Simulation summary

Pd2ScZn2 [C2/m, no. 12] by r2SCAN -> crystal density 8.145 g/cm^3, average nearest-neighbor distance 2.618 Å, a-axis lattice constant 7.698 Å, b 4.500 Å, unit-cell parameter c 4.922 Å, cell angle beta (conventional cell) 111.7 degrees
Cu2TlCsBr4 [I222, no. 23] by PET-OMAD-S (machine-learned potential) -> enthalpy of formation -0.8 eV per atom
Y2Pt2Sn [Immm] by PBEsol -> DOS near E_F (about ±0.2 eV) 0.645 states/eV per atom, Voigt–Reuss–Hill shear modulus 38.08 GPa, Young's modulus (Voigt–Reuss–Hill average) 103.3 GPa, Drude ħω_p (rms average over x, y and z) 4.076 eV, bulk resistivity × MFP, directional mean 15.89 10⁻¹⁶ Ω m², ν_H 0.357
AuK2Br2Cl2 [Cmmm, no. 65] by HSEsol (remark: doubtful: a missing or small moment may come from starting with too little spin, or none) -> DOS near E_F (about ±0.4 eV) 0.295 states/eV per atom
ordered Cs2AuSb0.5As0.5 [Amm2, no. 38] by PBEsol -> enthalpy of formation -0.5 eV per atom
VB2 [R-3m, no. 166], uniaxial [0001] strain of +0.8% by SevenNet-0 (machine-learned potential) -> wavenumber of the lowest-lying optical phonon at the Brillouin zone centre (negative if imaginary) 171.4 cm^-1
CuCaTeF [P4/nmm, no. 129] by r2SCANh -> average volume per atom 19 A^3/atom
SnAu2Sb2 [C2/m, no. 12] by PBEsol -> a-axis lattice constant 7.175 Å, b 4.127 Å, unit-cell parameter c 8.295 Å, crystal density 10.69 g/cm^3, average nearest-neighbor distance 2.811 Å, average distance between Sn and its 6 nearest neighbours 2.826 Å
Ta2Se [P4/nmm, no. 129], uniaxial [110] strain of -1.6% by HSE06+D3(BJ) -> DOS near E_F (about ±0.2 eV) 0.393 states/eV per atom, E(ε) − E(0) 4.952 meV per atom, uniaxial stress (tension positive) -5.886 GPa
Li2MgI4 [C2/m] by r2SCAN -> m_h* (harmonic average over directions) 0.774 m₀
ZrNbAlC [P-3m1] by SevenNet-0 (machine-learned potential) -> enthalpy of formation -0.6 eV per atom
Y2OsAgC [P4/mmm] by MACE-MPA-0 (machine-learned potential) -> Voigt–Reuss–Hill shear modulus 55.66 GPa, Young's modulus (Voigt–Reuss–Hill average) 143.7 GPa, single-crystal elastic constant C11 183.4 GPa, single-crystal elastic constant C12 38.22 GPa, single-crystal elastic constant C13 65.48 GPa, single-crystal elastic constant C33 401.3 GPa
BeHgZnTe3 [Imm2] by MACE-MPA-0 (machine-learned potential) -> wavenumber of the lowest-lying optical phonon at the Brillouin zone centre (negative if imaginary) 29.02 cm^-1
PtCo4 [Immm, no. 71] by PBEsol -> DOS near E_F (about ±0.2 eV) 1.073 states/eV per atom, DOS spin polarization near E_F -67.14 %, Voigt–Reuss–Hill shear modulus 113.4 GPa, Young's modulus (Voigt–Reuss–Hill average) 294.7 GPa, largest on-site spin moment 1.736 Bohr magnetons, ν_H 0.299
NbRu2Zn [Fm-3m], at 10 GPa by HSE06 -> average volume per atom 14 A^3/atom
GaNb10Ge [C2/m, no. 12] by r2SCAN+SOC (remark: doubtful: it includes the strain energy of another functional's geometry) -> enthalpy of formation -0.2 eV per atom
AlSc2YN4 [R3m, no. 160] by PBEsol -> Voigt–Reuss–Hill shear modulus 133.6 GPa, Young's modulus (Voigt–Reuss–Hill average) 329.5 GPa, single-crystal elastic constant C11 387.0 GPa, single-crystal elastic constant C12 125.4 GPa, single-crystal elastic constant C13 97.78 GPa, single-crystal elastic constant C33 432.8 GPa
Ba2MoCuN [P4/mmm] by vdW-DF-cx -> net magnetization 0.3 μ_B/atom
AlSr2GeP [P21/m, no. 11] by PBEsol -> average volume per atom 26 A^3/atom
Ni5SbTe2 [I4/mmm, no. 139] by LDA -> average volume per atom 16 A^3/atom
LiY3La2S8 [P1, no. 1] by PBEsol -> mean high-frequency relative permittivity 8.400, polarization-averaged long-wavelength refractive index 2.898
Zr2HfN [C2, no. 5] by PET-OMat-S (machine-learned potential) -> average volume per atom 18 A^3/atom
PtCaP [P63/mmc, no. 194] by r2SCAN -> ρ_ab (phonon-limited, 300 K) 18.95 μΩ cm, c-axis ρ_e-ph at 300 K 229.4 μΩ cm, EPC constant λ 0.635, 300 K electron mean free path 5.215 nm
Bi2Ca2Ba [P-3m1, no. 164] by r2SCAN -> CBM effective mass 0.52 m₀